Within r2SCAN, NaLiBi$_{2}$O$_{6}$ (sodium lithium bismuth oxide) (space group R32) (remark: doubtful) is found to have a directional harmonic mean hole mass ⟨1/m$_{h}$*⟩⁻¹ of 4.273 m_0. A sheet of rhombohedral Bi2Se3 (space group R-3m) (3 layers) was studied in rev-vdW-DF2, where its directional harmonic mean hole mass ⟨1/m$_{h}$*⟩⁻¹ equals 4.442 m_0. Within PBE+D3, Lu$_{2}$GaAlO$_{6}$ (lutetium gallium aluminum oxide) (space group C2/m) is found to have a directional harmonic mean hole mass ⟨1/m$_{h}$*⟩⁻¹ of 2.444 m_0. Within rVV10, ordered Hf$_{0.5}$Zr$_{0.5}$Cl$_{4}$ (space group P2) (remark: doubtful) is found to have a directional harmonic mean hole mass ⟨1/m$_{h}$*⟩⁻¹ of 1.925 m_0. ordered MoS$_{0.5}$Se$_{1.5}$ (space group Cm) was studied in PBE+D3(BJ), where its directional harmonic mean hole mass ⟨1/m$_{h}$*⟩⁻¹ equals 0.846 m_0. SnSi$_{2}$Ge$_{3}$ (space group I$\bar{4}$m2) was studied in GLLB-SC, where its directional harmonic mean hole mass ⟨1/m$_{h}$*⟩⁻¹ equals 0.104 m_0. Y$_{3}$InAlN$_{5}$ (yttrium indium aluminum nitride) (space group Imm2) was studied in LDA, where its directional harmonic mean hole mass ⟨1/m$_{h}$*⟩⁻¹ equals 0.454 m_0. Within PBE, InGaAlN$_{3}$ (indium gallium aluminum nitride) (space group Cm) is found to have a directional harmonic mean hole mass ⟨1/m$_{h}$*⟩⁻¹ of 0.473 m_0. Within GFN1-xTB (tight binding), B$_{6}$N$_{3}$AsP$_{2}$ (space group P31m) is found to have a directional harmonic mean hole mass ⟨1/m$_{h}$*⟩⁻¹ of 0.343 m_0, a polycrystalline shear modulus in the Voigt-Reuss-Hill approximation of 157.3 GPa, a Hill-averaged Young's modulus of 377.9 GPa, a highest Γ-point phonon frequency of the simulation cell of 956.4 1/cm, an enthalpy of mixing ΔH$_{mix}$ from the P3m1 end members B$_{2}$NP and B$_{2}$NAs of 15.74 meV atom⁻¹ and a polycrystalline Poisson's ratio ν (Hill average) of 0.201. Within PBE+D3(BJ), Cs$_{2}$CdCl$_{2}$F$_{2}$ (space group I4/mmm) is found to have a directional harmonic mean hole mass ⟨1/m$_{h}$*⟩⁻¹ of 0.831 m_0, a polycrystalline shear modulus in the Voigt-Reuss-Hill approximation of 9.18 GPa, a Hill-averaged Young's modulus of 24.75 GPa, an elastic constant C$_{11}$ of 46.45 GPa, an elastic constant C$_{12}$ of 5.92 GPa and an elastic constant C$_{13}$ of 21.29 GPa. Cu2InAlO4 (space group Pnnm) was studied in PBE (remark: doubtful), where its directional harmonic mean hole mass ⟨1/m$_{h}$*⟩⁻¹ equals 3.218 m_0. LaLuZr$_{2}$O$_{7}$ (lanthanum lutetium zirconium oxide) (space group Imma) was studied in r²SCAN+rVV10 (remark: doubtful), where its directional harmonic mean hole mass ⟨1/m$_{h}$*⟩⁻¹ equals 1.391 m_0.